| Formula | Symmetry | System | Theory | Remark | Result |
|---|---|---|---|---|---|
| ZrO2 in the tetragonal P42/nmc phase with 3.12% titanium substitution on the cation sublattice | - | cell and ions relaxed to zero stress, single Zr31TiO64 SQS cell | HSE06 on r2SCAN+rVV10 geometries | not checked against measurements | computed E_gap (counting any defect levels) 5.21 eV |
| NiSi | #62 | Mo_Ni defect | RPBE | not checked against measurements | defect formation energy relative to the lowest-energy Mo site at the Ni-rich limit where a native defect becomes spontaneous 0.00 eV; defect formation energy relative to the lowest-energy Mo site at the Si-rich limit where a native defect becomes spontaneous 0.00 eV; formation energy relative to the most stable Mo site, at the midpoint of the chemical potential range 0.00 eV |